B substituting for C (site 4 of 7) in Hf3Ta3NbC7 (P1) (1 in 14) was studied in r2SCAN, where its unit cell dimension a equals 3.212 angstrom, its unit-cell edge length b equals 5.567 angstrom, its c equals 9.634 angstrom, its average distance from the dopant site to its 6 nearest neighbors equals 2.281 angstrom and its atomic volume change ΔΩ/Ω0 equals 0.633 %. Within r2SCAN, HfNb5C3N3 (P3m1, trigonal) is found to have a unit cell dimension a of 3.066 angstrom and a c of 16.41 angstrom. Within r2SCAN, the Sc_{Ti} defect (next to 4 Bi and 8 Ti) in Ti7Bi intermetallic (I4/mmm, tetragonal) (site fraction 1/28) is found to have a unit cell dimension a of 4.089 angstrom, a c of 17.53 angstrom, an average distance from the dopant site to its 12 nearest neighbors of 3.067 angstrom and an atomic volume change ΔΩ/Ω0 of 1.086 %. Within r2SCAN, the lanthanum indium oxide La9In3O2 (P-3m1, trigonal) is found to have a unit cell dimension a of 7.229 angstrom and a c of 8.873 angstrom. the calcium silver sulfide CaAg2S2 (P-3m1, trigonal) was studied in HSE06, where its unit cell dimension a equals 4.198 angstrom, its c equals 6.845 angstrom, its crystallographic density Dx equals 5.085 g/cm3, its average nearest-neighbor distance ⟨dNN⟩ equals 2.682 angstrom and its minimum distance between any two atoms equals 2.633 angstrom. Pb2Sn2S3Se (P4mm, tetragonal) was studied in r2SCAN, where its unit cell dimension a equals 4.205 angstrom and its c equals 12.09 angstrom. A Rb-for-K substitution in K2LaRuO6 (Fm-3m) (site fraction 1/6) was studied in r2SCAN, where its unit cell dimension a equals 8.499 angstrom, its average distance from the dopant site to its 12 nearest neighbors equals 3.027 angstrom and its atomic volume change ΔΩ/Ω0 equals 0.398 %. I substituting for Te (site 1 of 2) in CdZn7S6Te2 (P3m1) (25% I) was studied in r2SCAN, where its unit cell dimension a equals 3.968 angstrom, its c equals 26.64 angstrom, its average distance from the dopant site to its 4 nearest neighbors equals 2.903 angstrom and its atomic volume change ΔΩ/Ω0 equals 1.243 %.